Calculations on a surface Ta atom (bonded to 4 N, and to Se of the adsorbate; 0.6 Å below the adsorbate-free surface's top heavy atom) beside reacted H2Se (split into HSe (on Ta) and H (on N)) on TaN(100) (cubic, clean, distorted) (coverage 0.65 per nm²) with PBEsol ΔSCF on r²SCAN+rVV10 geometries (remark: its lab check passed, but had no case like this; the thin slab distorts; the surface is metastable, as it has a lower form; the slab is probably too thin, so it may be 0.4 eV off; its calibration, in a metal, may not carry over; other products may be lower) yield a Ta 4f7/2 core-level binding energy relative to E_F (calibrated against one experimental peak) of 23.27 eV.

With HSE06 ΔSCF on r²SCAN+rVV10 geometries, we obtain for a Ta atom (in Cl4Ta; bonded to 4 Cl, and to O of the surface) of the adsorbed product of the step O-H* + TaCl5 → O-TaCl4* + HCl on Ta2O5 (amorphous, 4.7 surface OH per nm²) (coverage 0.79 per nm²) (remark: its lab check passed, but had no case like this; one small patch, and a learned potential made the glass; the surface is metastable, as it has a lower form; its calibration, in a metal, may not carry over; the product may have lower forms; less sure for a transition metal in a compound) a binding energy E_b of the tantalum 4f7/2 level with respect to the vacuum level of the surface without adsorbates (calibrated to one measured line) of 31.42 eV.